Within GGA-PBEsol, LiBSe₂ in I4̄2d (at 4.5 GPa) is found to have a lowest ω_opt(Γ) (< 0 if imaginary) of 83.97 1/cm, a ⟨ε∞⟩ of 6.610, an orientationally averaged refractive index in the long-wavelength limit of 2.571 and a birefringence (ne − no) of -0.023.